According to transition-state theory with Eckart tunneling on r2SCAN-D4//ωB97X-D3(BJ), the gas-phase ligand exchange RuCp2 + AlCl3 → RuCpCl + AlCpCl2 (remark: not checked against measurements; in ωB97M-V at 300 °C it's limited by the products' separation, so only an upper bound) has a log10 of the rate constant in cm³ molecule⁻¹ s⁻¹ (100 °C, high-pressure limit) of -38.9, a log10 of the rate constant in cm³ molecule⁻¹ s⁻¹ (200 °C, high-pressure limit) of -31.9, a log10 of the rate constant in cm³ molecule⁻¹ s⁻¹ (300 °C, high-pressure limit) of -27.3 and a log10 of the rate constant in cm³ molecule⁻¹ s⁻¹ (400 °C, high-pressure limit) of -24.1.